Computed values

When the (110) tetragonal ordered Sc0.5In0.5N surface (P4/mmm) (4.6 Å thick layer) is calculated with PET-OMAD-S (machine-learned potential), the surface energy is 1.02 J/m^2.
When a 2D sheet of 6R-tantalum disulphide (number of layers: 3) is calculated with PBE+D3(BJ), the nearest-neighbor distance averaged over all atoms is 2.467 Å, the thickness d from the bottommost to the topmost atom is 14.80 Å and the average spacing between adjacent layers is 5.840 Å.
We ran GGA-PBEsol on monoclinic Ta3Ge5Si (C2) and found that its average DOS within approximately ±0.2 eV of the Fermi level is 0.388 states/eV per atom.
When Ag substituting for Cd in H2CdO2 (P-3m1) (16.7% Ag) is calculated with PBE+D3(BJ), the a is 3.542 Å, the lattice constant c is 4.559 Å, the average distance from the dopant site to its 6 nearest neighbors is 2.342 Å and the change in cell volume per atom is -0.459 %.
We ran LDA on 1T-Nb2CS2 (P-3m1) (remark: doubtful: it includes the strain energy of another functional's geometry) and found that its ΔEf is -1.11 eV atom⁻¹.
We ran GGA-PBE on D0a NbNi3 and found that its average DOS within approximately ±0.4 eV of the Fermi level is 0.664 states/eV per atom.
When monoclinic MnFeS2O8 (C2/m) is calculated with revTPSS, the largest local spin magnetic moment μ_spin is 4.585 Bohr magnetons.
We ran PET-MAD-S 1.6 (machine-learned potential) on the (110) NaCl-type caesium fluoride surface (4.3 Å thick layer) and found that its surface energy is 0.26 J/m^2.
When the (001) fcc aluminium surface (6.1 Å thick layer) is calculated with RPBE (remark: doubtful), the average DOS within approximately ±0.2 eV of the Fermi level is 0.396 states/eV per atom.
We ran HSE06@PBE on neutral antisite Al on the In sublattice in tetragonal ordered In0.5Al0.5N (I-42d) (32 atoms per supercell) and found that its calculated widest band gap in the vicinity of the Fermi level is 2.770 eV and its calculated highest occupied to lowest unoccupied eigenvalue gap is 2.770 eV. In the lab, In0.5Al0.5N (alloy, wurtzite, P63mc) shows an optical gap of 2.56 eV (film, sputtered on sapphire, degenerate n-type 10^20-10^21 cm-3, Burstein-Moss shifted).
We ran GGA-PBEsol on the (010) surface of MnFeCo2 (Immm) (8.1 Å film) and found that its net spin moment is 2.37 μB per atom.
We ran GGA-PBE on the (110) bcc gold surface (9.2 Å thick layer) and found that its average DOS within approximately ±0.2 eV of the Fermi level is 0.308 states/eV per atom.
We ran vdW-DF2 on the (110) cubic sodium thallide surface (Pm-3m) (10.9 Å thick layer) (remark: doubtful: it includes the strain energy of another functional's geometry) and found that its surface energy is 0.35 J/m^2.
When cubic ordered Cs0.5Rb0.5SbO3 (Fm-3m) is calculated with GGA-PBEsol, the G_VRH is 100.5 GPa, the aggregate Young's modulus Y (VRH) is 239.1 GPa, the highest Γ-point phonon frequency of the simulation cell is 668.4 1/cm, the excess enthalpy over a mechanical mixture of Pm-3m CsSbO3 and Pm-3m RbSbO3 is 6.937 meV per atom, the ν_VRH is 0.189 and the longitudinal acoustic velocity (polycrystalline average) is 6.219 km/s.
When a Nb-for-Zr substitution in orthorhombic zirconium(IV) oxide (Ccce) (+1.5% biaxial strain in the (110) plane, 1/8 doping) is calculated with WC, the total magnetization of the cell is 1 Bohr magnetons and the largest local spin magnetic moment μ_spin is 0.760 Bohr magnetons.
We ran HSE06@PBE on the (001) rutile tin(IV) oxide surface (4.8 Å thick layer) and found that its calculated electronic band gap is 2.05 eV. In experiments on SnO2 (P42/mnm), the band gap is 3.6 eV (n-type).
We ran LDA on the (11-20) trigonal GeC5 surface (P3m1) (4.1 Å thick layer) and found that its WF is 5.08 eV.
When a 2D sheet of monoclinic BiSbTe3 (P21/m) (number of layers: 2) is calculated with RPBE+D3(BJ), the E_vac − E_VBM is 4.78 eV.
When a neutral Zr vacancy in ZrVN2 (P-3m1) (under -4.5% of biaxial strain in the (0001) plane (on the ordered crystal's own axes), 36-atom cell, from the pure elements) is calculated with LDA (remark: doubtful: it includes the strain energy of another functional's geometry), the formation energy E_f is 2.59 eV.
We ran r²SCAN on rhombohedral ordered K0.5Li0.5NbO3 (R3) and found that its calculated electronic band gap is 3.26 eV.
We ran SevenNet-l3i5 (machine-learned potential) on hexagonal LiIr intermetallic (P-6m2) and found that its ΔEf is -0.26 eV atom⁻¹.
When a sheet of AlSe (C2/m) (4 layers) is calculated with r2SCAN+D3(BJ), the electron affinity χ is 3.47 eV.
When rhombohedral ordered Mg0.5Zn0.5SiO3 (R3) is calculated with GGA-PBE, the effective mass of electrons is 0.37 m_0.
We ran HSEsol on the (11-20) surface of Al2PAs (R3m) (6.0 Å film) and found that its electron affinity χ is 4.98 eV.
We ran MACE-MPA-0 (machine-learned potential) on rhombohedral zinc tin trioxide (R32) and found that its G_VRH is 49.79 GPa, its aggregate Young's modulus Y (VRH) is 135.1 GPa, its elastic constant C11 is 246.5 GPa, its elastic constant C12 is 141.6 GPa, its elastic constant C13 is 101.0 GPa and its elastic constant C33 is 238.2 GPa.
When AuHg3S2 (Pmma) is calculated with PBE+D3(BJ), the ΔEf is 0.00 eV atom⁻¹.
We ran GGA-PBEsol on tetragonal ordered Al0.25Ga0.75P (P-42m) (with +2.4% equibiaxial strain applied parallel to (001)) and found that its calculated widest band gap in the vicinity of the Fermi level is 1.142 eV and its calculated highest occupied to lowest unoccupied eigenvalue gap is 1.142 eV.
We ran r²SCAN on the (001) orthorhombic barium dichloride surface (Pnma) (9.4 Å thick layer) and found that its electron affinity χ is 1.19 eV.
When neutral antisite Be on the Si sublattice in trigonal Be2YNbSi2 (beryllium yttrium niobium silicide) (P-3m1) (24-atom supercell, referenced to the pure elements) is calculated with r²SCAN, the formation energy E_f is 1.08 eV.
We ran r²SCAN on the neutral Fe vacancy in R-phase bismuth iron oxide (30 atoms per supercell) and found that its total magnetization of the cell is 2.002 Bohr magnetons and its largest local spin magnetic moment μ_spin is 3.955 Bohr magnetons.
We ran GGA-PBE on tetragonal Ga4Sb3Bi (P-4m2) and found that its a is 4.444 Å and its lattice constant c is 12.50 Å.
We ran LDA on hexagonal rubidium graphite (P6/mmm) and found that its ΔEf is -0.04 eV atom⁻¹. When RbC8 (Fddd) is measured, the formation enthalpy is -47.8 kJ/mol.